First-principles data

Q: What does r2SCAN meta-GGA give for the La-Zr-Pt compound LaZrPt (#129)?
A: The volumetric mass density is 9.07 g/cm3, the energy relative to the most stable decomposition products is -39 meV/atom, the E_coh is 6.01 eV per atom and the Fermi-level density of states is 0.78 per eV per atom.

Task: estimate the r2SCAN meta-GGA result for GdNi₃AlB (gadolinium nickel aluminum boride) (#191).
Answer: volumetric mass density 7.89 g/cm3, energy relative to the most stable decomposition products -19 meV/atom, E_coh 5.19 eV per atom and Fermi-level density of states 0.63 per eV per atom

Task: estimate the r2SCAN meta-GGA result for Cr₅Si (chromium silicide) (#65) (non-spin-polarized).
Answer: volumetric mass density 7.06 g/cm3, E_coh 3.65 eV per atom and Fermi-level density of states 0.348 per eV per atom

Q: What does r2SCAN meta-GGA give for the Mn-Ga-Al compound MnGa₄Al (#140)?
A: The volumetric mass density is 6.02 g/cm3, the energy relative to the most stable decomposition products is 83 meV/atom, the E_coh is 3.07 eV per atom and the Fermi-level density of states is 0.41 per eV per atom.

Q: What does r2SCAN meta-GGA give for rock-salt ZrS (non-spin-polarized)?
A: The volumetric mass density is 5.74 g/cm3, the E_coh is 5.87 eV per atom and the Fermi-level density of states is 0.658 per eV per atom.

Task: estimate the DFT (PBEsol) result for Sc₁₁Ge₁₀ (scandium germanide) (#139).
Answer: volumetric mass density 5.17 g/cm3, energy relative to the most stable decomposition products 14 meV/atom and Fermi-level density of states 0.70 per eV per atom

Task: estimate the r2SCAN+U result for Ca₂₄Co₅ScO₃₆ (calcium cobalt scandium oxide) (#147).
Answer: volumetric mass density 3.86 g/cm3, energy relative to the most stable decomposition products 49 meV/atom and Fermi-level density of states 0.25 per eV per atom

Task: estimate the r2SCAN meta-GGA result for Lu3Ir3Ga8 (Immm).
Answer: volumetric mass density 11.30 g/cm3, energy relative to the most stable decomposition products 73 meV/atom, E_coh 4.77 eV per atom and Fermi-level density of states 0.41 per eV per atom

Q: What does r2SCAN meta-GGA give for Eu₅Ru₂O₁₂ (europium ruthenium oxide) (#12)?
A: The volumetric mass density is 7.30 g/cm3, the energy relative to the most stable decomposition products is -6 meV/atom and the E_coh is 5.57 eV per atom.

Q: What does DFT (PBEsol) give for Ti₃Cr₂Ge₃ (titanium chromium germanide) (#193)?
A: The volumetric mass density is 6.85 g/cm3, the energy relative to the most stable decomposition products is 34 meV/atom and the Fermi-level density of states is 0.61 per eV per atom.

Task: estimate the r2SCAN+rVV10 result for chalcopyrite CdGeP₂ (#122).
Answer: volumetric mass density 4.62 g/cm3, energy relative to the most stable decomposition products -23 meV/atom and E_coh 3.28 eV per atom
As measured, CdGeP2 (I-42d) has a density of 4.48 g/cm³ (chalcopyrite).

Q: What does r2SCAN meta-GGA give for ErMn2Si2 (I4/mmm)?
A: The volumetric mass density is 7.13 g/cm3, the energy relative to the most stable decomposition products is -55 meV/atom and the Fermi-level density of states is 0.37 per eV per atom.

Q: What does r2SCAN meta-GGA give for Lu₂TiO₅ (lutetium titanium oxide) (#62)?
A: The volumetric mass density is 7.76 g/cm3, the energy relative to the most stable decomposition products is -4 meV/atom and the E_coh is 7.14 eV per atom.

Q: What does r2SCAN+rVV10 give for SmKGeSe₄ (#4)?
A: The volumetric mass density is 4.81 g/cm3 and the energy relative to the most stable decomposition products is -21 meV/atom.
Experiment gives SmKGeSe4 (monoclinic) a density of 4.76 g/cm³ (X-ray density).

Q: What does DFT (PBEsol) give for YMoN₂ (yttrium molybdenum nitride) (#62)?
A: The volumetric mass density is 7.56 g/cm3, the energy relative to the most stable decomposition products is -81 meV/atom and the Fermi-level density of states is 0.12 per eV per atom.

Q: What does r2SCAN meta-GGA give for Ca₂Sn₃O₈ (calcium tin oxide) (#12)?
A: The volumetric mass density is 5.20 g/cm3, the energy relative to the most stable decomposition products is 17 meV/atom and the E_coh is 5.16 eV per atom.

Task: estimate the r2SCAN meta-GGA result for the V-Fe-Ni compound VFe₃Ni₁₂ (#123).
Answer: volumetric mass density 8.82 g/cm3, energy relative to the most stable decomposition products 15 meV/atom, E_coh 4.80 eV per atom and Fermi-level density of states 0.58 per eV per atom

Task: estimate the r2SCAN meta-GGA result for Ni5Zn (Cmmm).
Answer: volumetric mass density 9.16 g/cm3, energy relative to the most stable decomposition products 17 meV/atom, E_coh 4.19 eV per atom and Fermi-level density of states 0.96 per eV per atom

Q: What does r2SCAN meta-GGA give for Bi₁₅GaZr₁₆O₅₆ (bismuth gallium zirconium oxide) (#166)?
A: The volumetric mass density is 7.34 g/cm3, the energy relative to the most stable decomposition products is 74 meV/atom and the E_coh is 5.84 eV per atom.

Task: estimate the r2SCAN meta-GGA result for Y₆O (yttrium oxide) (#62).
Answer: volumetric mass density 4.67 g/cm3, energy relative to the most stable decomposition products 67 meV/atom, E_coh 4.79 eV per atom and Fermi-level density of states 0.74 per eV per atom

Q: What does r2SCAN meta-GGA give for FeSi-type GaPd?
A: The volumetric mass density is 9.92 g/cm3, the energy relative to the most stable decomposition products is -75 meV/atom, the E_coh is 4.13 eV per atom and the Fermi-level density of states is 0.26 per eV per atom.

Q: What does r2SCAN meta-GGA give for Zr2Ru (Fd-3m)?
A: The volumetric mass density is 7.89 g/cm3, the energy relative to the most stable decomposition products is 112 meV/atom, the E_coh is 6.26 eV per atom and the Fermi-level density of states is 0.71 per eV per atom.

Task: estimate the r2SCAN meta-GGA result for orthorhombic PdSe₂.
Answer: volumetric mass density 6.34 g/cm3, energy relative to the most stable decomposition products -41 meV/atom and E_coh 3.38 eV per atom
Experiment gives it a density of 6.77 g/cm³ (distorted pyrite-type orthorhombic).

Task: estimate the r2SCAN+rVV10 result for Pt₂Ge₃ (platinum germanide) (#62).
Answer: volumetric mass density 11.59 g/cm3, energy relative to the most stable decomposition products -21 meV/atom, E_coh 5.28 eV per atom and Fermi-level density of states 0.21 per eV per atom

Task: estimate the r2SCAN meta-GGA result for ordered Mg₀.₇₅Hg₀.₂₅Se (#215).
Answer: volumetric mass density 4.52 g/cm3, energy relative to the most stable decomposition products 12 meV/atom and E_coh 3.12 eV per atom

Task: estimate the r2SCAN+U+rVV10 result for ilmenite-type MnGeO₃ (#148).
Answer: volumetric mass density 5.61 g/cm3 and energy relative to the most stable decomposition products -17 meV/atom
As measured, MnGeO3 (orthopyroxene, Pbca) has a density of 4.777 g/cm³ (calculated from lattice constants, X-ray diffraction).

Q: What does r2SCAN meta-GGA give for Re₂C (rhenium carbide) (#194)?
A: The volumetric mass density is 18.48 g/cm3, the energy relative to the most stable decomposition products is -30 meV/atom, the E_coh is 7.65 eV per atom and the Fermi-level density of states is 0.24 per eV per atom.

Task: estimate the r2SCAN+rVV10 result for KNaO (potassium sodium oxide) (#129).
Answer: volumetric mass density 2.72 g/cm3, energy relative to the most stable decomposition products -5 meV/atom and E_coh 2.94 eV per atom

Q: What does r2SCAN meta-GGA give for Zr3Cu4Ge2 (P-62m)?
A: The volumetric mass density is 7.85 g/cm3, the energy relative to the most stable decomposition products is -16 meV/atom, the E_coh is 5.02 eV per atom and the Fermi-level density of states is 0.36 per eV per atom.

Q: What does r2SCAN meta-GGA give for BaNi₂Ge₂ (barium nickel germanide) (#139)?
A: The volumetric mass density is 6.54 g/cm3, the energy relative to the most stable decomposition products is 32 meV/atom, the E_coh is 4.31 eV per atom and the Fermi-level density of states is 0.52 per eV per atom.

Task: estimate the r2SCAN+rVV10 result for BaAg₇Cl₁₂ (barium silver chloride) (#204).
Answer: volumetric mass density 4.73 g/cm3, energy relative to the most stable decomposition products 16 meV/atom, E_coh 3.00 eV per atom and Fermi-level density of states 0.71 per eV per atom

Task: estimate the r2SCAN meta-GGA result for YMg₃₂Rh₃₁Si₃₂ (yttrium magnesium rhodium silicide) (#8).
Answer: volumetric mass density 5.52 g/cm3, energy relative to the most stable decomposition products 32 meV/atom, E_coh 4.64 eV per atom and Fermi-level density of states 0.36 per eV per atom